DFT results

1. substrate-free HfO2 film 8 cation layers thick, cut parallel to the (-101) plane of the monoclinic P21/c crystal, at +1.5% biaxial strain, bare: r2SCAN+rVV10 (remark: not checked against measurements; the k-mesh can miss a band edge) E_vac − E_CBM(bulk) averaged over both faces 1.98 eV
2. a free-standing (010) film of 6 cation layers cut from polar orthorhombic (Pca21) Hf0.5Zr0.5O2, polar axis c, Hf and Zr in alternate planes, at +1.5% biaxial strain, bare: r2SCAN+rVV10 (remark: not checked against measurements; it may have no barrier to the lower form; only metastable; the k-mesh can miss a band edge) E_vac − E_CBM(bulk) averaged over both faces 3.34 eV